DFT results

According to r2SCAN+rVV10, In₄SnTe₃ (space group I4/mcm, #140) has a distance between the nearest indium and tellurium atoms of 3.13 Å and a distance between the nearest tin and tellurium atoms of 3.16 Å.